{"compound": "CuZnS2", "space_group": "R3m", "method": "r2SCAN, from the optical spectrum", "conduction-electron plasma energy [eV]": 2.21}
{"compound": "Zr3NiAl2N", "space_group": "Fd-3m", "system": "spin-orbit: if heavy", "method": "r2SCAN meta-GGA", "ρ_ph(300 K) along the best-conducting direction (r2SCAN, SOC-corrected where applicable) [μΩ cm]": 75.75, "ρ_max/ρ_min over directions (r2SCAN, SOC-corrected where applicable)": 1.00, "phonon-limited resistivity at 77 K from the Ziman formula (r2SCAN, including any spin-orbit correction) [μΩ cm]": 8.69, "relative increase in electron-phonon resistivity with temperature at 300 K in r²SCAN (spin-orbit correction included, if any) [% per K]": 0.397, "Drude relaxation time at 300 K [fs]": 23.7, "intraband plasma energy at the r2SCAN level [eV]": 1.65}
{"compound": "KCaWReO8", "space_group": "P2/c", "method": "r2SCAN meta-GGA", "cell volume per atom [Å3/atom]": 14.5}
{"compound": "LiNbO3-type ZnTiO3", "method": "r2SCANh", "cell volume per atom [Å3/atom]": 10.2}
{"compound": "V2H", "space_group": "P4_2/mnm", "method": "r2SCAN meta-GGA", "bulk modulus [GPa]": 201, "observed": "VH0.5 (alloy): bulk modulus 193.5 GPa (298 K, DAC XRD compression)"}
{"compound": "CsDyS2", "space_group": "R-3m", "method": "HSE06 hybrid DFT", "remark": "4f levels left out", "theoretical E_g (direct) [eV]": 3.62}
{"compound": "Rb5AlO4", "space_group": "P2_1/c", "system": "temperature: 300", "method": "Boltzmann equation in PET-MAD, on a structure that the potential relaxed and DFT didn't", "average phonon thermal conductivity at 300 K from Boltzmann transport with an ML potential [W/(m K)]": 0.55, "MLIP-BTE lattice thermal conductivity κ_L in the best-conducting direction at 300 K [W/(m K)]": 0.58, "lattice thermal conductivity along the least conductive direction at 300 K (BTE, machine-learned potential) [W/(m K)]": 0.53, "κ_L anisotropy (max/min) at 300 K from the phonon BTE with an ML potential": 1.08, "average isotopically pure lattice thermal conductivity at 300 K (BTE, machine-learning potential) [W/(m K)]": 0.55, "mean ratio of phonon linewidth to phonon frequency at 300 K from the Boltzmann equation with MLIP force constants [%]": 5.14}
{"compound": "Ca3MoN3", "space_group": "P63/m", "method": "Meep, on r2SCAN", "wire-grid extinction ratio (ER) at λ = 193 nm [dB]": 19.2, "wire grid polarizer transmission (193 nm) [%]": 28}